We ran r²SCAN on Ba2Mg2Zn2B3As4N3 (P-1) and found that its bulk modulus is 52 GPa.
When Co1 N4 V3 (P6_3/mmc) is calculated with r²SCAN, the bulk modulus is 299 GPa.
When Li3 O6 Sb1 Sr2 (Fddd) is calculated with r²SCAN, the bulk modulus is 77 GPa.
We ran r²SCAN on Li2HfAl (F-43m) and found that its bulk modulus is 56 GPa.